Calculated properties

[r2SCAN+rVV10] LuSF in P4/nmm, No. 129: ρ_calc = 8.26 g/cm³, signed distance to the hull of all other phases (positive above) = -4 meV per atom, atomisation energy per atom = 6.13 eV/atom; vs expt.: LuSF (hexagonal β, P63/mmc): density 6.73 g/cm³ (X-ray density)
[r2SCAN+rVV10] BaMnAsF in P4/nmm, No. 129: ρ_calc = 5.54 g/cm³, signed distance to the hull of all other phases (positive above) = -38 meV per atom, atomisation energy per atom = 4.65 eV/atom
[r2SCAN] Na2ZrS3 in C2/m: ρ_calc = 3.07 g/cm³, atomisation energy per atom = 4.50 eV/atom
[r2SCAN+U] Ba2FeNbO6 in Cmmm, No. 65: ρ_calc = 6.41 g/cm³, signed distance to the hull of all other phases (positive above) = 10 meV per atom
[PBE] NaAlO2 in Pna21, No. 33: ρ_calc = 2.67 g/cm³, signed distance to the hull of all other phases (positive above) = -111 meV per atom, atomisation energy per atom = 5.25 eV/atom; vs expt.: density 2.693 g/cm³ (β)
[r2SCAN] LiSr2Fe2N3 in C2/c: ρ_calc = 4.56 g/cm³, signed distance to the hull of all other phases (positive above) = -76 meV per atom, atomisation energy per atom = 4.31 eV/atom
[r2SCAN] CaRhF7 in Imma, No. 74: ρ_calc = 2.94 g/cm³, signed distance to the hull of all other phases (positive above) = 25 meV per atom, atomisation energy per atom = 3.94 eV/atom
[PBE] Sc6NiSi3 in P21/m, No. 11: ρ_calc = 3.45 g/cm³, signed distance to the hull of all other phases (positive above) = 168 meV per atom, atomisation energy per atom = 4.87 eV/atom, electronic density of states at the Fermi level N(EF) = 0.83 per eV per atom
[PBE] Hf5WOs4 in P4/mmm: ρ_calc = 17.36 g/cm³, signed distance to the hull of all other phases (positive above) = 57 meV per atom, atomisation energy per atom = 7.90 eV/atom, electronic density of states at the Fermi level N(EF) = 0.38 per eV per atom
[r2SCAN] CrBe3 in Pm-3m, No. 221: ρ_calc = 3.77 g/cm³, signed distance to the hull of all other phases (positive above) = 134 meV per atom, atomisation energy per atom = 3.80 eV/atom, electronic density of states at the Fermi level N(EF) = 0.23 per eV per atom
[r2SCAN+U] spinel Fe2GeO4: ρ_calc = 5.50 g/cm³, signed distance to the hull of all other phases (positive above) = -43 meV per atom; vs expt.: density 5.51 g/cm³ (spinel, calculated from cell)
[r2SCAN+U] CsZnMoF6 in Imma, No. 74: ρ_calc = 4.46 g/cm³, signed distance to the hull of all other phases (positive above) = -19 meV per atom
[r2SCAN] Ca2Cu15Ag2 in R-3m, No. 166: ρ_calc = 7.75 g/cm³, signed distance to the hull of all other phases (positive above) = 33 meV per atom, atomisation energy per atom = 3.64 eV/atom, electronic density of states at the Fermi level N(EF) = 0.30 per eV per atom
[r2SCAN] Sc2Zr7In in P21/m, No. 11: ρ_calc = 6.01 g/cm³, signed distance to the hull of all other phases (positive above) = 24 meV per atom, atomisation energy per atom = 5.15 eV/atom, electronic density of states at the Fermi level N(EF) = 0.71 per eV per atom
[PBE] NiAs-type TiSe in P63/mmc, No. 194: ρ_calc = 6.11 g/cm³, signed distance to the hull of all other phases (positive above) = 49 meV per atom, atomisation energy per atom = 5.05 eV/atom, electronic density of states at the Fermi level N(EF) = 0.70 per eV per atom
[r2SCAN+rVV10] Li3B2Cl9 in P-1, No. 2: ρ_calc = 2.00 g/cm³, signed distance to the hull of all other phases (positive above) = 26 meV per atom, atomisation energy per atom = 3.65 eV/atom
[r2SCAN] NaEuMo2O8 in C2/m: ρ_calc = 4.10 g/cm³, signed distance to the hull of all other phases (positive above) = 71 meV per atom, atomisation energy per atom = 5.51 eV/atom
[r2SCAN+rVV10] RbSeBr3 in P21/m, No. 11: ρ_calc = 3.99 g/cm³, signed distance to the hull of all other phases (positive above) = 92 meV per atom, atomisation energy per atom = 2.45 eV/atom
[r2SCAN] CaBe2As2 in P-3m1: ρ_calc = 3.92 g/cm³, signed distance to the hull of all other phases (positive above) = -112 meV per atom, atomisation energy per atom = 3.84 eV/atom
[r2SCAN+rVV10] Li4CuO2F3 in C2/m, No. 12: ρ_calc = 3.57 g/cm³, signed distance to the hull of all other phases (positive above) = 37 meV per atom, atomisation energy per atom = 4.31 eV/atom
[r2SCAN] TiVF6 in Fm-3m, No. 225: ρ_calc = 3.00 g/cm³, signed distance to the hull of all other phases (positive above) = -43 meV per atom, atomisation energy per atom = 5.34 eV/atom
[r2SCAN] Mn4Fe6C in Cmmm, No. 65: ρ_calc = 7.11 g/cm³, signed distance to the hull of all other phases (positive above) = 115 meV per atom, atomisation energy per atom = 4.33 eV/atom, electronic density of states at the Fermi level N(EF) = 0.56 per eV per atom
[r2SCAN+rVV10] RbLa2F7 in P-3m1, No. 164: ρ_calc = 5.22 g/cm³, atomisation energy per atom = 5.72 eV/atom
[r2SCAN+rVV10] KBrO3 in R3m: ρ_calc = 3.43 g/cm³, atomisation energy per atom = 2.91 eV/atom; vs expt.: density 3.27 g/cm³